DFT results

| Formula | Space group | Theory | Result |
|---|---|---|---|
| Pb2InNpBr8 | P2/m | r2SCAN+rVV10 | dNN(Np–Br) 2.89 Å; dNN(Pb–Br) 2.94 Å; dNN(In–Br) 3.17 Å |
| K4FeP2S8 | P-1 | r2SCAN+rVV10 | formation energy per atom -0.97 eV/atom |
| AgSnBr3 | P21/m | r2SCAN+rVV10 | electric field gradient Vzz at Ag 4.16 ×10²¹ V/m²; η of the EFG at Ag 0.36; electric field gradient Vzz at Sn -7.56 ×10²¹ V/m²; η of the EFG at Sn 0.30 |
| BaFe4InO7 | P21 | r2SCAN+U | occupation n_5p per Ba atom 5.9; occupied Ba 5p band centre relative to the VBM -12.57 eV; occupation n_3d per Fe atom 6.1; occupied Fe 3d band centre relative to the VBM -4.23 eV; occupation n_5s per In atom 0.5; occupied In 5s band centre relative to the VBM -6.56 eV |